PBEsol predicts that the (110) face of GaSn2Bi (space group No. 122) (6.8 Å slab) has an average nearest-neighbor distance ⟨dNN⟩ of 2.746 Å, a film thickness measured between the outermost atomic centers of 5.500 Å and a smallest interatomic separation of 2.669 Å.
PBEsol predicts that HfMoCN (space group P31m) has a bulk modulus K of 264 GPa.
HSE06 predicts that LaCuHf2N4 (space group No. 63) has a theoretical largest spacing between adjacent energy levels near the Fermi level of 1.012 eV and a theoretical highest occupied to lowest unoccupied eigenvalue gap of 1.012 eV.
r2SCAN-L predicts that Pd(W)^{0} in WPd2 (space group No. 139) (27-atom supercell) has a density of states N(E) averaged over approximately EF ± 0.4 eV of 0.741 states/eV per atom.